Task: estimate the DFT-LDA result for an atomically thin sheet of MoTe2 (parallel bilayer, Te-on-Te stacking).
Answer: electron affinity 4.04 eV

Task: estimate the DFT-LDA result for a sheet of GaSe (two layers, parallel, Se over Ga).
Answer: electron affinity 4.10 eV

Task: estimate the DFT-LDA result for an atomically thin sheet of CdI2.
Answer: electron affinity 3.88 eV

Task: estimate the DFT (r2SCAN) result for an atomically thin sheet of PbCl2 (bilayer, one layer rotated by 180°, Cl directly above Cl).
Answer: electron affinity 4.17 eV

Task: estimate the PBE+D3(BJ) result for an atomically thin sheet of HfS2 (parallel bilayer, S-on-S stacking).
Answer: electron affinity 5.21 eV

Task: estimate the optB88-vdW result for an atomically thin sheet of SnS2 (bilayer, parallel stacking, S above subsurface S).
Answer: electron affinity 5.50 eV

Task: estimate the r²SCAN+D3(BJ) result for an atomically thin sheet of SnSSe (parallel-stacked bilayer, Se on top of S) (remark: doubtful).
Answer: electron affinity 5.64 eV

Task: estimate the r²SCAN+D3(BJ) result for an atomically thin sheet of InTe (parallel bilayer, Te-on-Te stacking).
Answer: electron affinity 3.91 eV